GGA-PBEsol predicts that ZrAgGe₂ (No. 129) has a lowest optical phonon at the zone centre (negative if imaginary) of 81.12 cm⁻¹, a resistivity from phonons at 300 K (in the basal plane) of 23.61 μΩ cm, a resistivity from phonons at 300 K (along c) of 39.12 μΩ cm, an electron-phonon coupling constant λ of 0.426 and an electrons' mean free path at 300 K of 6.497 nm.
GGA-PBEsol gives MgCrBr₆ (No. 148) a net moment of 0.3 μB per atom.
GGA-PBEsol gives Cs2RbRhF6 (R-3) a volume of 19 Å³ per atom.
DFT-LDA gives CaGaAlSe₂S₂ (No. 4) (under biaxial strain of -1.6% in the (010) plane) a volume of 23 Å³ per atom.
BLYP gives Ba₂CoIr₃As₄ (No. 21) a net moment of 0.1 μB per atom.
r2SCAN meta-GGA predicts that TaIr5 (Cmmm) (+1.5% biaxial strain in the (001) plane, other dimensions held) has a calculated band gap of 0.0 eV.
PET-OMat-S+D3(BJ) (machine-learned potential) predicts that In3Al2P2As3 (R3m) (+0.5% biaxial strain in the (0001) plane) has a volume of 25 Å³ per atom.
r2SCAN meta-GGA predicts that LaPdGa2Si (I4mm) has a volume of 19 Å³ per atom.
r2SCAN+SOC predicts that AuSiAs (R3m) (+1.5% uniaxial strain along [11-20]) has an energy relative to the unstrained cell of 1.567 meV/atom and a uniaxial stress, positive in tension of 1.466 GPa.
GGA-PBEsol predicts that RbIBr2 (R-3m) (on the lattice of CsIBr2) has a lowest optical phonon at the zone centre (negative if imaginary) of 27.55 cm⁻¹, a mean electronic relative permittivity of 3.751, a long-wavelength refractive index (mean over directions) of 1.937 and a birefringence (extraordinary less ordinary index) of 0.619.
PET-OMAD-S (machine-learned potential) gives YInGaAlN₄ (No. 6) an energy of formation of -0.8 eV per atom.
GGA-PBEsol gives In₄AlP₄Sb (No. 160) a volume of 26 Å³ per atom.
vdW-DF3-opt1 gives SrTiPt₂Ga (No. 119) an energy of formation of -0.8 eV per atom.
PET-OMat-S (machine-learned potential) predicts that InGa₃P₂Sb₂ (No. 156) has a volume of 27 Å³ per atom.
mBEEF predicts that MgAgAl4 (C2/m) (+1.6% biaxial strain in the (001) plane) has a calculated band gap of 0.0 eV.
r2SCAN+rVV10 gives SnSTe (C2/m) (-0.8% biaxial strain in the (100) plane) a longest distance from Sn to its first shell of neighbours of 2.899 Å and a strain normal to the (100) plane of 0.814 %.